DFT results

short-circuited Mo(110)/wurtzite Al0.67Sc0.33N(0001)/Mo(110) capacitor, 8 cation planes thick, ordered alloy with zigzag chains of the rarer cation, bcc Mo strained to fit the film, abrupt single-domain model, polarized from bottom to top, with one N moved from the film's outermost layer into the electrode at the bottom interface, one per 83 Å², neutral cell by r²SCAN+rVV10 (remark: not checked against measurements) => distance from the vacancy to the nearest Sc atom after relaxation 1.92 Å, distance from the vacancy to the nearest N atom after relaxation 2.86 Å, distance from the vacancy to the nearest Mo atom after relaxation 2.00 Å, distance from the vacancy to the nearest Al atom after relaxation 1.68 Å, relaxed distance from the displaced N to its nearest Mo neighbor 2.00 Å